{"compound": "Ca11Al14O32 (31-2)", "space_group": "C2", "method": "r2SCAN meta-GGA", "remark": "may be polar", "surface energy [J/m2]": 1.31}
{"compound": "Ta3B2 (101)", "space_group": "P4/mbm", "method": "r2SCAN meta-GGA", "surface energy [J/m2]": 3.70}
{"compound": "Sc2Rh3Ge5 (111)", "space_group": "Cmc2_1", "method": "r2SCAN meta-GGA", "surface energy [J/m2]": 1.30}
{"compound": "alpha-WO3 (112)", "space_group": "P4/nmm", "method": "r2SCAN meta-GGA", "surface energy [J/m2]": 0.52}
{"compound": "RbK2Ho(PO4)2", "space_group": "P-3m1", "system": "(0001) surface", "method": "r2SCAN meta-GGA", "surface energy [J/m2]": 0.41}
{"compound": "C16 Zr2Ni (211)", "system": "ISPIN = 1", "method": "r2SCAN meta-GGA", "surface energy [J/m2]": 1.86}
{"compound": "Ni2Ga (10-11)", "space_group": "P6_3/mmc", "system": "ISPIN = 1", "method": "r2SCAN meta-GGA", "surface energy [J/m2]": 1.98}
{"compound": "A15 Mo3Ge (210)", "method": "r2SCAN meta-GGA", "surface energy [J/m2]": 2.66}
{"compound": "MgSnAsP (100)", "space_group": "I2_12_12_1", "method": "r2SCAN+rVV10", "surface energy [J/m2]": 0.90}
{"compound": "Th6MnHg2", "space_group": "P-62m", "system": "(11-20) surface", "method": "r2SCAN meta-GGA", "surface energy [J/m2]": 1.03}
{"compound": "PbZrO3", "space_group": "Amm2", "system": "(031) surface", "method": "r2SCAN meta-GGA", "surface energy [J/m2]": 1.09}
{"compound": "Ti4N (20-1)", "space_group": "C2/m", "method": "r2SCAN meta-GGA", "surface energy [J/m2]": 2.13}